Task: estimate the r2SCAN+rVV10 result for Be$_{7}$P$_{2}$Se$_{4}$ [#194].
Answer: theoretical density 3.58 g/cm^3, signed distance to the hull of all other phases (positive above) 56 meV atom⁻¹ and cohesive energy 4.12 eV per atom

Q: What does HSE06 give for ZnSe$_{2}$O$_{4}$ [#14]?
A: The calculated E$_{gap}$ is 2.0 eV.

Task: estimate the r2SCAN result for PdFeSc$_{2}$ [#225].
Answer: average volume per atom 17 Å³ per atom

Q: What does PBEsol give for CsWO3(OH) [P21/c]?
A: The theoretical density is 6.23 g/cm^3.

Q: What does r2SCAN give for Pb$_{2}$VO$_{8}$Se$_{2}$Cl [#4] (remark: without LO-TO splitting)?
A: The ω$_{max}$(Γ) is 946 cm^-1.

Task: estimate the r2SCAN+rVV10 result for RbBr$_{2}$Cl [#26].
Answer: calculated Kane energy at the minimum direct band gap 0.00 eV

Q: What does r2SCAN give for Au$_{2}$Pd$_{4}$YCa [#25]?
A: The average volume per atom is 18 Å³ per atom.

Task: estimate the r2SCAN result for Sr2HgF6 [Immm].
Answer: average volume per atom 16 Å³ per atom